When W3Ag2Ni (space group P4/mmm, #123) (with the lattice vectors of W3Ir2Ni) is calculated with HSE03, the computed electronic band gap is 0.00 eV.
When Ga7AlTeSe7 (space group P3m1, #156) (1 GPa) is calculated with HSE06+D3, the computed electronic band gap is 1.41 eV.
When Ti8CoIr (space group P2_1/m, #11) (shear strain of +0.75% between the [001] and [100] directions) is calculated with DFT (LDA), the computed electronic band gap is 0.00 eV.
When La3PdGa5 (space group P-62m, #189) is calculated with DFT (PBEsol), the computed electronic band gap is 0.00 eV.
We ran TASK on C10H10Cl4N2Pt (space group C2/m, #12) (2 GPa) and found that its computed electronic band gap is 1.20 eV.
When Ba2IrCuAl4 (space group Amm2) (+2.4% biaxial strain in the (100) plane) is calculated with DFT (r2SCAN), the computed electronic band gap is 0.00 eV.
When Sc2W2BC2 (space group P1, #1) (+1.6% isotropic strain within the (001) plane) is calculated with hybrid DFT (HSE06), the computed electronic band gap is 0.00 eV.
We ran hybrid DFT (HSE06) on LiTiCoSn (space group F-43m) (on the lattice of LiTiRhSn) and found that its computed electronic band gap is 1.37 eV.